DFT results

Calculations on an In atom (neighbours O at 2.07, 2.16, 2.18, 2.33 and 2.34 Å; H at 1.88 Å; nearest metal Ga at 2.96 Å; 1.88 Å from the defect) at an O vacancy holding one H (charge 0; as H on metal; the missing O was bonded to 2 In and 1 Ga; nearest metals In at 2.0 Å, In at 2.1 Å, Ga at 2.2 Å, Ga at 3.4 Å and In at 3.5 Å) in non-crystalline InGaZnO4 formed by cooling at 270 kelvin per picosecond with r²SCAN (remark: a learned potential made the glass; the structure isn't a minimum in HSE06; this form is never the stable one in HSE06) yield a s-orbital spin population in the atom's PAW sphere of 0.027 electrons, a p-orbital spin population in the atom's PAW sphere of 0.035 electrons and a d contribution to the atomic spin moment inside the PAW sphere of 0.010 electrons.
With r²SCAN, we obtain for an O atom (neighbours Zn at 1.94 Å (which has 4 O), Zn at 1.96 Å (3 O), Zn at 1.99 Å (4 O), Zn at 1.99 Å (4 O); 2.91 Å from the defect) at an O vacancy holding one H (charge 0; as H on metal; the missing O was bonded to 4 Zn; nearest metals Zn at 2.0 Å, Zn at 2.0 Å, Zn at 2.1 Å, Zn at 2.3 Å and Zn at 3.5 Å) in amorphous gallium zinc oxide with an atomic Ga:Zn ratio of 1:5 (remark: a learned potential made the glass; it may ionize in a larger cell; this form is never the stable one in HSE06) a s-orbital spin population in the atom's PAW sphere of 0.006 electrons and a p-orbital spin population in the atom's PAW sphere of 0.030 electrons.
Calculations on a Zn atom (neighbours O at 1.87, 1.99, 2.02 and 2.03 Å; nearest metal Zn at 2.95 Å; 4.84 Å from the defect) at an O vacancy with one H 3.1 Å away (charge 0; as H on metal; the missing O was bonded to 2 Ga and 1 Zn; the metals nearest to the vacant site are In at 1.9 Å, Zn at 2.2 Å, Ga at 2.7 Å, In at 3.0 Å and Ga at 3.1 Å) in amorphous indium gallium zinc oxide with an atomic ratio of In:Ga:Zn = 1:1:2 with LAK on r2SCAN geometries (remark: a learned potential made the glass; it may ionize in a larger cell; this form is never the stable one in HSE06) yield a s-orbital spin population in the atom's PAW sphere of 0.004 electrons, a p-orbital spin population in the atom's PAW sphere of 0.003 electrons and a d contribution to the atomic spin moment inside the PAW sphere of 0.003 electrons.
Calculations on an H atom (neighbours Ga at 1.68 Å (which has 4 O), Zn at 1.76 Å (4 O); nearest O at 2.43 and 2.51 Å) at an O vacancy with one H 2.3 Å away (charge 0; as H on metal; the missing O was bonded to 3 Ga; the metals nearest to the vacant site are Ga at 1.8 Å, Ga at 2.0 Å, Ga at 2.2 Å, Ga at 3.1 Å and Zn at 3.4 Å) in amorphous Ga-Zn oxide (Ga:Zn = 5:1) with HSE06 on r2SCAN geometries (remark: a learned potential made the glass; this form is never the stable one in HSE06) yield a s-orbital spin population in the atom's PAW sphere of 0.011 electrons.